r2SCAN run on YbHgSn (space group P6_3mc, hexagonal), 119Sn Mössbauer parameters finished: Sn Mössbauer shift δ (w.r.t. CaSnO3 or SnO2) = 1.90 mm/s, quadrupole splitting ΔEQ of Sn = -0.23 mm/s, Vzz(Sn) = 2.76 ×10²¹ V/m², (Vxx − Vyy)/Vzz at the Sn site = 0.00
r2SCAN run on SrPd2Sn (space group Pnma, orthorhombic), 119Sn Mössbauer parameters finished: Sn Mössbauer shift δ (w.r.t. CaSnO3 or SnO2) = 1.68 mm/s, quadrupole splitting ΔEQ of Sn = -0.86 mm/s, Vzz(Sn) = 9.97 ×10²¹ V/m², (Vxx − Vyy)/Vzz at the Sn site = 0.48
r2SCAN run on Pd4SnGe (space group Pnma, orthorhombic), 119Sn Mössbauer parameters finished: Sn Mössbauer shift δ (w.r.t. CaSnO3 or SnO2) = 1.66 mm/s, quadrupole splitting ΔEQ of Sn = -1.09 mm/s, Vzz(Sn) = 12.8 ×10²¹ V/m², (Vxx − Vyy)/Vzz at the Sn site = 0.40
r2SCAN run on AgMnSnS4 (space group Imma, orthorhombic), 119Sn Mössbauer parameters finished: Sn Mössbauer shift δ (w.r.t. CaSnO3 or SnO2) = 1.20 mm/s, quadrupole splitting ΔEQ of Sn = -0.61 mm/s, Vzz(Sn) = 7.17 ×10²¹ V/m², (Vxx − Vyy)/Vzz at the Sn site = 0.34